DFT results

a-Se34Sb33Te33 / DFT (r2SCAN) (remark: a learned potential made the glass) / low-frequency dielectric constant: 32.3
a-Hf0.88Sr0.12O0.92N0.64 / r2SCAN with HSE06's shift (remark: a learned potential made the glass) / theoretical optical band gap E_g from the Tauc plot: 3.41 eV / RI at 633 nm: 2.343
a-Si0.62Al0.22Ba0.16O0.66N0.71 / r2SCAN with HSE06's shift (remark: a learned potential made the glass) / theoretical optical band gap E_g from the Tauc plot: 4.68 eV / RI at 633 nm: 1.822
a-Te49.2As40Se10.8 / r2SCAN+D3 (remark: a learned potential made the glass) / theoretical electronic band gap ignoring tail states: 1.13 eV
amorphous Al57Y33Hf10 oxynitride with 39% N / r2SCAN with HSE06's shift (remark: a learned potential made the glass) / theoretical optical band gap E_g from the Tauc plot: 4.16 eV / RI at 633 nm: 2.033
amorphous Hf71Ti14Al9Zr6 oxide / r2SCAN with HSE06's shift (remark: a learned potential made the glass) / theoretical optical band gap E_g from the Tauc plot: 4.24 eV / RI at 633 nm: 2.125
a-ZrO2-La2O3-Y2O3-HfO2 (22.2 mol% HfO2, 18.3 mol% La2O3 and 12.4 mol% Y2O3, balance ZrO2) / r2SCAN with HSE06's shift (remark: a learned potential made the glass) / theoretical optical band gap E_g from the Tauc plot: 5.28 eV / RI at 633 nm: 2.090
a-Y2O3-Sc2O3-Ta2O5 (39 mol% Sc2O3 and 9 mol% Ta2O5, balance Y2O3) / DFT (r2SCAN) (remark: a learned potential made the glass) / low-frequency dielectric constant: 20.0
amorphous Si86Y14 oxynitride with 6% N / r2SCAN+rVV10 (remark: a learned potential made the glass) / mass per unit volume: 2.717 g cm⁻³ / Young's modulus: 77.0 GPa / average coordination number of the cations: 4.28 / average distance between bonded atoms: 1.765 Å / per-atom formation energy: -2.93 eV per atom
amorphous La50Ba38Nb12 oxide / r2SCAN+rVV10 (remark: a learned potential made the glass) / mass per unit volume: 5.649 g cm⁻³ / Young's modulus: 56.2 GPa / average coordination number of the cations: 6.04 / average distance between bonded atoms: 2.503 Å / per-atom formation energy: -3.32 eV per atom
a-Si0.88Ca0.12O1.44N0.29 / DFT (r2SCAN) (remark: a learned potential made the glass) / low-frequency dielectric constant: 5.72
a-Hf0.79Al0.21O1.7N0.13 / DFT (r2SCAN) (remark: a learned potential made the glass) / low-frequency dielectric constant: 18.2
amorphous Si40Al31Hf29 oxynitride with 10% N / r2SCAN with HSE06's shift (remark: a learned potential made the glass) / theoretical optical band gap E_g from the Tauc plot: 4.91 eV / RI at 633 nm: 1.784
a-ZrO2-La2O3-HfO2 (16.6 mol% HfO2 and 10.5 mol% La2O3, balance ZrO2) / r2SCAN+rVV10 (remark: a learned potential made the glass) / mass per unit volume: 6.183 g cm⁻³ / Young's modulus: 121 GPa / average coordination number of the cations: 6.58 / average distance between bonded atoms: 2.205 Å / per-atom formation energy: -3.71 eV per atom
a-In2O3-GeO2-SnO2-Ga2O3 (29.9 mol% In2O3, 19.4 mol% SnO2 and 9 mol% Ga2O3, balance GeO2) / r2SCAN+rVV10 (remark: a learned potential made the glass) / mass per unit volume: 6.010 g cm⁻³ / Young's modulus: 105 GPa / average coordination number of the cations: 5.24 / average distance between bonded atoms: 2.021 Å / per-atom formation energy: -1.80 eV per atom
Co63Ta19Ni18 metallic glass / DFT (r2SCAN) (remark: a learned potential made the glass) / mass per unit volume: 11.26 g cm⁻³ / CN_avg: 12.3 / average distance between bonded atoms: 2.575 Å / per-atom formation energy: 0.0269 eV per atom
amorphous As24Ga11.5Te64.5 / a learned potential / density (d): 5.350 g cm⁻³ / atomic number density ρ_0: 29.75 atoms/nm³ / ⟨CN⟩: 2.632
a-SiO2-MgO (29 mol% MgO, balance SiO2) / DFT (r2SCAN) (remark: a learned potential made the glass) / low-frequency dielectric constant: 5.50
amorphous Ge33Te40Se27 / r2SCAN+rVV10 (remark: a learned potential made the glass) / mass per unit volume: 4.972 g cm⁻³ / Young's modulus: 19.4 GPa / CN_avg: 2.69 / average distance between bonded atoms: 2.552 Å / per-atom formation energy: -0.0402 eV per atom
amorphous Fe72Nb16P12 / DFT (r2SCAN) (remark: a learned potential made the glass) / mass per unit volume: 7.600 g cm⁻³ / CN_avg: 12.4 / average distance between bonded atoms: 2.641 Å / per-atom formation energy: -0.0561 eV per atom
amorphous Ta87Al13 oxide / DFT (r2SCAN) (remark: a learned potential made the glass) / low-frequency dielectric constant: 15.6
a-Hf0.64Al0.36O1.3N0.35 / DFT (r2SCAN) (remark: a learned potential made the glass) / low-frequency dielectric constant: 17.4
a-SnO2-Al2O3-SiO2-ZnO (22.6 mol% SiO2, 13 mol% Al2O3 and 10.2 mol% ZnO, balance SnO2) / DFT (r2SCAN) (remark: a learned potential made the glass) / low-frequency dielectric constant: 11.2
a-SiO2-P2O5-Al2O3 (18.7 mol% P2O5 and 14.7 mol% Al2O3, balance SiO2) / DFT (r2SCAN) (remark: a learned potential made the glass) / low-frequency dielectric constant: 4.12
a-Al2O3-TiO2-Nb2O5 (40 mol% Al2O3 and 8.1 mol% Nb2O5, balance TiO2) / r2SCAN with HSE06's shift (remark: a learned potential made the glass) / theoretical optical band gap E_g from the Tauc plot: 4.25 eV / RI at 633 nm: 2.016
amorphous Sb45Ge21Te26Se8 / r2SCAN with HSE06's shift (remark: a learned potential made the glass) / RI at 1550 nm: 5.399
a-ZnO-SnO2-MgO (31 mol% SnO2 and 11 mol% MgO, balance ZnO) / r2SCAN with HSE06's shift (remark: a learned potential made the glass) / RI at 633 nm: 2.042
Fe67Si17Nb10Co6 metallic glass / DFT (r2SCAN) (remark: a learned potential made the glass) / mass per unit volume: 7.360 g cm⁻³ / CN_avg: 12.5 / average distance between bonded atoms: 2.609 Å / per-atom formation energy: -0.0511 eV per atom
a-Hf0.92Al0.08O1.26N0.47 / r2SCAN+rVV10 (remark: a learned potential made the glass) / mass per unit volume: 9.500 g cm⁻³ / Young's modulus: 149 GPa / average coordination number of the cations: 6.01 / average distance between bonded atoms: 2.107 Å / per-atom formation energy: -3.10 eV per atom
amorphous La60Si33Te7 oxide / r2SCAN+rVV10 (remark: a learned potential made the glass) / mass per unit volume: 5.165 g cm⁻³ / Young's modulus: 73.6 GPa / average coordination number of the cations: 5.84 / average distance between bonded atoms: 2.286 Å / per-atom formation energy: -3.35 eV per atom
amorphous Sn54Zn46 oxide / DFT (r2SCAN) (remark: a learned potential made the glass) / low-frequency dielectric constant: 14.9
a-Al2O3-ZrO2 (46 mol% Al2O3, balance ZrO2) / r2SCAN+rVV10 (remark: a learned potential made the glass) / mass per unit volume: 4.220 g cm⁻³ / Young's modulus: 151 GPa / average coordination number of the cations: 5.33 / average distance between bonded atoms: 1.955 Å / per-atom formation energy: -3.39 eV per atom